- a free-standing (101) film of 8 cation layers cut from polar orthorhombic (Pca21) HfO2, polar axis c, with 2 × (F⁻ added on the positive face and O replaced by F on the negative face) per 36 Å² cell: r²SCAN on r²SCAN+rVV10 geometries (remark: not checked against measurements; it may have no barrier to the lower form; only metastable) vacuum level step across the film (positive-polarization side minus negative-polarization side) 0.53 eV
- free-standing (011) slab of polar orthorhombic (Pca21) ZrO2 with 8 cation layers, polar axis c, with 3 × (O replaced by NH) on each face per 38 Å² cell: r²SCAN on r²SCAN+rVV10 geometries (remark: not checked against measurements; sensitive to the arrangement of H) vacuum level step across the film (positive-polarization side minus negative-polarization side) -0.46 eV
- free-standing (001) slab of polar orthorhombic (Pca21) Hf0.5Zr0.5O2 with 6 cation layers, polar axis c, Hf and Zr in alternate planes, with 1 × (O replaced by N on the positive face and H⁺ added on the negative face) per 26 Å² cell: LDA on r²SCAN+rVV10 geometries (remark: not checked against measurements; sensitive to the arrangement of H) vacuum level step across the film (positive-polarization side minus negative-polarization side) 1.29 eV